First-principles data

| formula | case | functional | remark | isotropic hyperfine parameter a(⁶⁹Ga) [MHz] | b(⁶⁹Ga) (axial hf term, A∥ = a + 2b) [MHz] |
|---|---|---|---|---|---|
| GaN | Ga-site vacancy complexed with a Zn substitutional on Ga, charge -1, spin 3/2, about C1 symmetry, nucleus: Ga with 4 N at 1.93 to 1.95 Å, 3.86 Å from the atom with the most spin | PBEsol on HSE06 geometries | the isotropic part lacks core polarization | -26.4 | -0.66 |